DFT results

| crystal | space group | system | functional | shortest In–Se separation, defect charge +1 [angstrom] | In displacement from the ideal lattice site, charge state +1 [angstrom] | shortest In–Se separation, defect charge -1 [angstrom] | In displacement from the ideal lattice site, charge state -1 [angstrom] |
|---|---|---|---|---|---|---|---|
| cubic ordered Mg0.25Zn0.75Se | P-43m, No. 215 | In incorporated on the Zn sublattice (In_Zn), chemically ordered alloy | DD-RSH-CAM | 2.57 | 0.01 | 2.81 | 0.84 |